We ran r2SCAN meta-GGA on V2PrK2RbO8 (space group C2/m) and found that its cell volume per atom is 17.6 A^3/atom.
When a (001)-oriented surface of Cu24AsSe6S5 (space group P1) (slab: large) is calculated with RPBE (remark: relaxed again to a c axis 10% longer than its try's), the RPBE ΔE_ads(*H) is 0.52 eV, the CO adsorption energy (RPBE) is -0.48 eV and the RPBE adsorption energy of H relative to that of CO is 1.00 eV.
When an interstitial H atom in Zn5Ni6La3 (space group Immm) is calculated with r2SCAN meta-GGA, the binding energy for single-H insertion is 0.18 eV, the relaxation volume of one H interstitial is 4.9 Å3 and the Δμ_tot of the cell upon incorporation of a single H atom is 0.00 Bohr magnetons.
We ran r2SCAN meta-GGA on ZnAgYF6 (space group P3) and found that its E_form is -3.06 eV/atom.
We ran r2SCAN+rVV10, with faces that a learned potential relaxed and DFT didn't on Bi7LaSe12 (space group P2_1/m) (face: (2 0 -1)) and found that its formation energy of a 5 nm nanoparticle from MLIP-relaxed slabs (no DFT relaxation) is -0.558 eV/atom.
When Hf12BaS8 (space group P2_1/m) is calculated with r2SCAN meta-GGA, the density is 9.40 g/cm^3, the E_compound − E_competing phases is 51 meV per atom, the cohesive energy (E_coh) is 6.20 eV/atom and the density of states at the Fermi level is 0.15 per eV per atom.
When a (010)-oriented surface of SnRu3 (space group Cmcm) is calculated with learned potential, on a structure that it relaxed and DFT didn't, the MLIP adsorption energy of CO at the MLIP-relaxed geometry, without DFT relaxation is -0.73 eV.
We ran HSE06 hybrid DFT on Bi13Lu3O24 (space group R3) and found that its calculated band gap is 3.43 eV.
We ran r2SCAN meta-GGA on La2TlO2 (space group I4/mmm) and found that its calculated band gap is 0.31 eV.
When Li3PtCu5Sn3 (space group Cmc21) is calculated with r2SCAN meta-GGA, the incompressibility is 92 GPa.
We ran r2SCAN meta-GGA on Sc2Ag2SF6 (space group Fd-3m) and found that its cell volume per atom is 15.4 A^3/atom.
We ran the study of a defect (r2SCAN+rVV10, against HSE06's band edges) on an interstitial H atom in CaLiAs (space group P4/nmm) and found that its defect formation energy at mid-gap under the most favorable growth conditions is 0.92 eV.
We ran r2SCAN meta-GGA on Pa3Ge (space group Pm-3m) and found that its E_form is -0.32 eV/atom.
We ran r2SCAN meta-GGA on a (0001)-oriented surface of Ti2PSe2 (space group P6_3/mmc) and found that its surface energy is 0.07 J m⁻².
When Mn8Ca6Na2H3Si15BO45 (space group P1) is calculated with r2SCAN+U, the E_form is -2.81 eV/atom.
When GeAs (space group P6_3/m) is calculated with r2SCAN meta-GGA, the incompressibility is 12 GPa.